Computed values

| formula | space group | system | functional | remark | calculated VBM–CBM gap [eV] | expt. |
|---|---|---|---|---|---|---|
| monoclinic AlNbO4 | - | start: r²SCAN | GW (G₀W₀@r2SCAN) | - | 6.1 | - |
| rhombohedral KNbO3 | R3m | - | hybrid DFT (HSE06) | - | 3.7 | - |
| Sn3TeS2 | P-3m1, #164 | - | hybrid DFT (HSE06) | - | 0.0 | - |
| Rb16Li7CuAl8H48 | C2/m, #12 | - | r2SCANh | - | 2.6 | - |
| CaMg7Cd8Te8Se8 | P1 | - | HSEsol | - | 1.9 | - |
| Li24RhNb7O32 | Cm, #8 | - | hybrid DFT (HSE06) | - | 1.8 | - |
| Ca4MgN | C2/m, #12 | - | optB86b-vdW | - | 0.0 | - |
| NaIn3As2Se2 | P-4m2, #115 | - | G0W0 with spin-orbit coupling | - | 1.2 | - |
| half-Heusler ScRhTe | - | - | hybrid DFT (HSE06) | - | 1.1 | - |
| orthorhombic GeS | Pnma | start: r²SCAN | GW (G₀W₀@r2SCAN) | - | 1.7 | band gap = 1.77 eV (298 K) |
| CaHf(BO3)2 | R-3, #148 | - | DD-r2SCANH with spin-orbit coupling | - | 8.8 | - |
| Ta4WMn | P4/mmm | - | DFT (r2SCAN) | - | 0.0 | - |
| MgCuAg2 | I4/mmm, #139 | - | DFT (r2SCAN) | - | 0.0 | - |
| Y6BiS3 | P21/m | - | r2SCANh | - | 0.0 | - |
| Zn4SeS3 | R3m, #160 | - | hybrid DFT (HSE06) | - | 2.8 | - |
| NaSn2P2 | R-3m, #166 | - | vdW-DF3-opt2 | - | 0.0 | - |
| LuPtAs | P6_3/mmc, #194 | - | DFT (r2SCAN) | - | 0.0 | - |
| LiTl2CuSe4 | I-4 | - | hybrid DFT (HSE06) | - | 0.7 | - |
| CaGeSe2 | Pm, #6 | start: r²SCAN | GW (G₀W₀@r2SCAN) | - | 1.2 | - |
| Gd7TmMo12O48 | Cm, #8 | - | hybrid DFT (HSE06) | 4f levels left out | 5.0 | - |
| InGa2AlO6 | Cm | - | hybrid DFT (HSE06) | - | 4.0 | - |
| CrAu7 | Fm-3m | - | DFT (r2SCAN) | - | 0.0 | - |
| LaIn15Te8Se16 | Cm, #8 | - | HSEsol | - | 2.2 | - |
| TmRu3B2 | P6/mmm, #191 | - | DFT (r2SCAN) | 4f levels left out | 0.0 | - |